According to r2SCAN ΔSCF on r2SCAN+rVV10 geometries, a surface O atom (bonded to H and Zn, and to Zn of the adsorbate; 0.6 Å above the adsorbate-free surface's top heavy atom) beside the adsorbed product of the step O-H* + ZnMe2 → O-ZnMe* + CH4 on hydroxylated wurtzite ZnO(0001), with 5.6 bridging OH per nm² (coverage 0.92 per nm²) (remark: its lab check passed, but had no case like this; the slab has an unscreened polarization field; the slab's own field lowers the top's lines by roughly 0.2 eV against the substrate's; the product may have lower forms) has an O 1s core-level binding energy (CLBE, from the surface's pre-adsorption vacuum level, aligned to one measured peak) of 534.58 eV, an O 1s CLS relative to the substrate component of 1.30 eV and an initial-state part of BE(O 1s) − BE(substrate O 1s) of 0.15 eV.
At the r2SCAN ΔSCF on r2SCAN+rVV10 geometries level, a surface O atom (bonded to 2 Ga, and to Zr of the adsorbate; 1.6 Å below the adsorbate-free surface's top heavy atom) beside the adsorbed product of the step O-H* + Zr(NMe2)4 → O-Zr(NMe2)3* + HNMe2 on hydroxylated β-Ga2O3(010) at a terminal OH coverage of 5.8 nm⁻² and a bridging OH coverage of 5.8 nm⁻² (adsorbed at a surface density of 0.73 × 10¹⁴ per cm²) (remark: its lab check passed, but had no case like this; the product may have lower forms) shows an O 1s core-level binding energy (CLBE, from the surface's pre-adsorption vacuum level, aligned to one measured peak) of 535.02 eV, an O 1s CLS relative to the substrate component of -0.72 eV, an initial-state part of BE(O 1s) − BE(substrate O 1s) of -0.56 eV and a final-state relaxation term in BE(O 1s) − BE(substrate O 1s) of -0.16 eV.
According to HSE06 ΔSCF on r2SCAN+rVV10 geometries, a surface O atom (bonded to H and 2 Al, and to W of the adsorbate; donating 2 H bonds to O; 0.2 Å above the adsorbate-free surface's top heavy atom) beside the adsorbed product of the step W(CO)6 → W(CO)5* + CO on hydroxylated α-Al2O3(0001), with 15.3 bridging OH per nm² (coverage 0.73 per nm²) (remark: its lab check passed, but had no case like this; the product may have lower forms) has an O 1s core-level binding energy (CLBE, from the surface's pre-adsorption vacuum level, aligned to one measured peak) of 535.81 eV and an O 1s CLS relative to the substrate component of 1.66 eV.
At the HSE06 ΔSCF on r2SCAN+rVV10 geometries level, an O atom (in CHO2; bonded to C; accepting an H bond from O) of reacted HCOOH (split into CHO2 (on La) and H (on O)) on hydroxylated h-La2O3(0001) with 10.0 OH nm⁻² (adsorbed at a surface density of 0.83 × 10¹⁴ per cm²) (remark: its lab check passed, but had no case like this; one of several forms of this termination; the surface is metastable, as it has a lower form; other products may be lower; a little less sure, as it converged slowly) shows an O 1s core-level binding energy (CLBE, from the surface's pre-adsorption vacuum level, aligned to one measured peak) of 535.08 eV.
At the PBEsol ΔSCF on r2SCAN+rVV10 geometries level, a surface O atom (bonded to 2 Hf, and to Hf of the adsorbate; 2.0 Å below the adsorbate-free surface's top heavy atom) beside the adsorbed product of the step O-H* + O-HfCl3* → (O)2HfCl2* + HCl (earlier: HfCl4 binds at O-H and loses Cl as HCl) on amorphous HfO2 with 6.7 OH per nm² (coverage 0.84 per nm²) (remark: its lab check passed, but had no case like this; one small patch, and a learned potential made the glass; the product may have lower forms) shows an O 1s core-level binding energy (CLBE, from the surface's pre-adsorption vacuum level, aligned to one measured peak) of 534.61 eV and an O 1s CLS relative to the substrate component of 0.10 eV.
At the PBEsol ΔSCF on r2SCAN+rVV10 geometries level, an O atom (in C3CoO3; bonded to C) of reacted Co(CO)3(NO) (split into C3CoO3 (on Si and Ti), N (on Si and Ti) and O (on Si and Ti)) on bare, unpassivated (001) surface of the C54 polymorph of TiSi2 (adsorbed at a surface density of 0.64 × 10¹⁴ per cm²) (remark: its lab check passed, but had no case like this; the thin slab distorts; the surface is metastable, as it has a lower form; other products may be lower) shows a BE(O 1s) relative to the Fermi edge with single-line experimental calibration of 532.61 eV.
At the HSE06 ΔSCF on r2SCAN+rVV10 geometries level, a surface O atom (bonded to Si, and to Si of the adsorbate; 0.3 Å below the adsorbate-free surface's top heavy atom) beside the adsorbed product of the step O-SiHMe(OEt)* + O3 → O-SiH(OEt)(OOOMe)* (earlier: SiHMe(OEt)2 binds at O-H and loses OEt as EtOH) on α-cristobalite SiO2(101) with 4.9 single silanols per nm² (coverage 0.61 per nm²) (remark: its lab check passed, but had no case like this; the product may have lower forms) shows an O 1s core-level binding energy (CLBE, from the surface's pre-adsorption vacuum level, aligned to one measured peak) of 537.98 eV and an O 1s CLS relative to the substrate component of 0.03 eV.
At the PBEsol ΔSCF on r2SCAN+rVV10 geometries level, an O atom (in C9H21O3Ti; bonded to C and Ti, and to Zr of the surface) of the adsorbed product of the step O-H* + Ti(OiPr)4 → O-Ti(OiPr)3* + iPrOH on hydroxylated monoclinic ZrO2(001), with 7.5 bridging OH per nm² (coverage 0.93 per nm²) (remark: its lab check passed, but had no case like this; the product may have lower forms) shows an O 1s core-level binding energy (CLBE, from the surface's pre-adsorption vacuum level, aligned to one measured peak) of 536.23 eV and an O 1s CLS relative to the substrate component of 1.10 eV.
At the r2SCAN ΔSCF on r2SCAN+rVV10 geometries level, an O atom (bonded to C, and to 2 Mo of the surface; one of 2 alike) of intact adsorbed Cr(CO)6 on uncovered (110) face of molybdenum (adsorbed at a surface density of 0.89 × 10¹⁴ per cm²) (remark: its lab check passed, but had no case like this) shows a BE(O 1s) relative to the Fermi edge with single-line experimental calibration of 531.28 eV.
According to HSE06 ΔSCF on r2SCAN+rVV10 geometries, a surface O atom (bonded to Al, and to W of the adsorbate; level with the adsorbate-free surface's top heavy atom) beside intact adsorbed WF6 on AlN(10-10) with coadsorbed OH and H, one on each first-layer Al and N atom, respectively (adsorbed at a surface density of 1.08 × 10¹⁴ per cm²) (remark: its lab check passed, but had no case like this; the surface is metastable, as it has a lower form; partly dissociated, with a bond stretched by over 18%; at best metastable, as a reacted form is lower; a bond of the surface opens) has an O 1s core-level binding energy (CLBE, from the surface's pre-adsorption vacuum level, aligned to one measured peak) of 536.58 eV.
At the PBEsol ΔSCF on r2SCAN geometries level, an O atom (bonded to 3 Hf at 2.04 to 2.13 Å; 2.6 Å from the defect's centre; 3.8 Å into the monoclinic HfO2(010) from the electrode's outer plane) at interstitial H (1.6 Å into the monoclinic HfO2(010) from the electrode's outer plane) in a stack of sandwich of m-phase HfO2(010) between molybdenum (110) slabs (oxygen content raised by 5.6 atoms per nm²) (remark: atoms' shifts narrowly missed their lab check; one small model of the interface; the oxide's binding energies are probably too high) shows an O 1s CEBE (zero at EF, scale calibrated to one measured line) of 530.78 eV.
According to r2SCAN ΔSCF on r2SCAN+rVV10 geometries, a surface O atom (bonded to H and 3 Mg, and to Hf of the adsorbate; donating 2 H bonds to O; 0.4 Å above the adsorbate-free surface's top heavy atom) beside intact adsorbed Hf(NMe2)4 on hydroxyl-covered MgO(111) bearing 13.1 bridge-bonded OH per nm² (adsorbed at a surface density of 1.09 × 10¹⁴ per cm²) (remark: its lab check passed, but had no case like this) has an O 1s core-level binding energy (CLBE, from the surface's pre-adsorption vacuum level, aligned to one measured peak) of 534.03 eV, an O 1s CLS relative to the substrate component of 1.80 eV, an initial-state part of BE(O 1s) − BE(substrate O 1s) of 1.78 eV and a final-state relaxation term in BE(O 1s) − BE(substrate O 1s) of 0.02 eV.
According to PBEsol ΔSCF on r2SCAN+rVV10 geometries, a surface O atom (bonded to Sn, and to Sn of the adsorbate; 0.1 Å above the adsorbate-free surface's top heavy atom) beside the adsorbed product of the step O-H* + O-Sn(NMe2)3* → (O)2Sn(NMe2)2* + HNMe2 (earlier: Sn(NMe2)4 binds at O-H and loses NMe2 as HNMe2) on hydroxylated rutile SnO2(110), with 4.7 terminal OH and 4.7 bridging OH per nm² (coverage 0.78 per nm²) (remark: its lab check passed, but had no case like this; the product may have lower forms) has an O 1s core-level binding energy (CLBE, from the surface's pre-adsorption vacuum level, aligned to one measured peak) of 535.56 eV and an O 1s CLS relative to the substrate component of -0.38 eV.
According to HSE06 ΔSCF on r2SCAN+rVV10 geometries, an O atom (in OH; bonded to H, and to Ge of the surface) of reacted atomic O (turned into OH (with H from the slab, on Ge)) on dimerized Ge(100) (2×1) with a monolayer of H, one on each dimer atom (adsorbed at a surface density of 0.78 × 10¹⁴ per cm²) (remark: other products may be lower) has an O 1s core-level binding energy (CLBE, from the surface's pre-adsorption vacuum level, aligned to one measured peak) of 535.89 eV.
At the HSE06 ΔSCF on r2SCAN+rVV10 geometries level, an O atom (in C2H7GaNO; bonded to H and Ga; accepting an H bond from O) of the adsorbed product of the step O-Ga(NMe2)2* + H2O → O-Ga(NMe2)(OH)* + HNMe2 (earlier: Ga(NMe2)3 monomer binds at O-H and loses NMe2 as HNMe2) on amorphous InGaZnO4 bearing 6.9 OH groups per square nanometer (adsorbed at a surface density of 0.86 × 10¹⁴ per cm²) (remark: its lab check passed, but had no case like this; one small patch, and a learned potential made the glass; the surface is metastable, as it has a lower form; the product may have lower forms) shows an O 1s core-level binding energy (CLBE, from the surface's pre-adsorption vacuum level, aligned to one measured peak) of 536.85 eV and an O 1s CLS relative to the substrate component of 2.31 eV.
At the LAK ΔSCF on r2SCAN geometries level, an O atom (bonded to 2 Al at 1.80 to 1.95 Å and 1 Ta at 2.12 Å; 1.9 Å into the amorphous Al2O3 from the electrode's outer plane) in a stack of TaN(001)/amorphous Al2O3/TaN(001) (remark: atoms' shifts narrowly missed their lab check; one small model of the interface; the stack has a lower, rebuilt form; the oxide's binding energies are probably too high) shows an O 1s CEBE (zero at EF, scale calibrated to one measured line) of 531.64 eV.